{"compound": "Ti(NMe2)4 adsorbed on clean Ta(110)", "system": "coverage 0.81 per nm², intact", "method": "r2SCAN+rVV10", "shortest interfacial C-Ta bond, adsorbate C to substrate Ta [Å]": 2.79, "shortest interfacial H-Ta bond, adsorbate H to substrate Ta [Å]": 2.30, "shortest interfacial N-Ta bond, adsorbate N to substrate Ta [Å]": 2.22, "maximum change in Ti–N bond length upon adsorption [Å]": 0.183, "maximum change in C–N bond length upon adsorption [Å]": 0.035, "maximum change in C–H bond length upon adsorption [Å]": 0.020}